{"compound": "atomic F overlayer on the Si-terminated (10-12) facet of TaSi2", "system": "fluorine coverage 4.9 nm⁻²", "method": "BEEF-vdW on rescaled rev-vdW-DF2 geometries", "remark": "the same calculation in rev-vdW-DF2 missed its lab check on pure metals", "per-F average adsorption energy relative to gaseous HF minus one-half gaseous H2, negative if exothermic [eV]": -1.23}